DFT results

| crystal | symmetry | system | functional | remark | principal ¹⁷O hyperfine value (smallest in size) [MHz] | principal ¹⁷O hyperfine value (middle in size) [MHz] | principal ¹⁷O hyperfine value (largest in size) [MHz] | core-polarization part of the isotropic ¹⁷O hyperfine coupling [MHz] |
|---|---|---|---|---|---|---|---|---|
| ordered Hf0.5Zr0.5O2 | Pc, no. 7 | Al-for-Zr substitution paired with a Ga-for-Hf substitution, polar orthorhombic phase, Hf and Zr in alternate (001) planes, charge -1, spin 1/2, about C1 symmetry, nucleus: O with 2 Zr at 2.01 to 2.24 Å and 1 Hf at 2.13 Å, 2.63 Å from the atom with the most spin | HSE | this charge is never the stable one | -2.08 | -2.34 | -31.5 | 8.08 |
| rutile (titanium dioxide) | - | Ni-for-Ti substitution, charge +2, spin 1, about Cs symmetry, nucleus: O with 1 Ni at 1.86 Å and 2 Ti at 2.20 to 2.22 Å, with the most spin, mean of 2 alike | HSE | a lower, rearranged state exists; the ground state is unsure | 33.2 | 42.2 | -159 | 60.2 |
| quartz (silica) | P3221, no. 154 | Zr-for-Si substitution paired with an O self-interstitial, charge -1, spin 1/2, about C1 symmetry, nucleus: O with 1 Si at 1.79 Å, 1 O at 2.04 Å and 1 Zr at 2.06 Å, part of the defect and with the most spin | HSE | - | 65.5 | 66.2 | -225 | 83.7 |
| magnesium oxide | Fm-3m, no. 225 | N-for-O substitution paired with a Ti-for-Mg substitution, charge -1, spin 1, about C2 symmetry, nucleus: O with 5 Mg at 2.02 to 2.14 Å and 1 Ti at 2.20 Å, 2.2 Å from the atom with the most spin, mean of 2 alike | HSE | - | 0.62 | -1.74 | 3.51 | 1.16 |
| wurtzite zinc oxide | - | Al-for-Zn substitution paired with a Cu-for-Zn substitution, charge +1, spin 1/2, about Cs symmetry, nucleus: O with 4 Zn at 1.97 to 1.98 Å, 4.98 Å from the atom with the most spin | HSE | - | -0.59 | -0.60 | -2.29 | 0.40 |
| 4H-silicon carbide | - | Be-for-Si substitution paired with interstitial O, 4H polytype, charge -1, spin 1/2, on the quasi-cubic site of Si, about Cs symmetry, nucleus: O with 1 C at 1.36 Å, 1 Si at 1.67 Å and 1 Be at 1.78 Å, part of the defect, 1.36 Å from the atom with the most spin | HSE | - | 2.01 | 3.86 | -46.8 | 11.7 |
| monoclinic hafnium oxide | P21/c, no. 14 | Tc-for-Hf substitution, charge -1, spin 1, about C1 symmetry, nucleus: O with 2 Hf at 2.03 to 2.10 Å and 1 Tc at 2.09 Å, 2.09 Å from the atom with the most spin | HSE | - | -2.76 | 3.85 | 5.89 | 1.21 |
| α-alumina | R-3c, no. 167 | Cl-for-O substitution paired with a Si-for-Al substitution, charge -1, spin 1/2, about C1 symmetry, nucleus: O with 3 Al at 1.83 to 1.94 Å and 1 Si at 1.84 Å, 1.84 Å from the atom with the most spin | HSE | - | -44.5 | -45.2 | -73.1 | 6.38 |